First-principles data

Within GGA-PBEsol, KAgPbSe2 (P2/c) is found to have an average volume per atom of 31.3 Å^3/atom.
USSe (Pnma) (under uniaxial strain of +1.5% in the [100] direction) was studied in GGA-PBEsol, where its average volume per atom equals 20.5 Å^3/atom.
Within GGA-PBEsol, Ba6Ni5O15 (R32) is found to have an average volume per atom of 13.6 Å^3/atom.
Within MACE-MPA-0+D3(BJ) (machine-learned potential), La2ScAlO6 (I4/m) is found to have an average volume per atom of 12.0 Å^3/atom.